Ru₆Al₅Sn (Cmmm); SG4; computed band gap 0.00 eV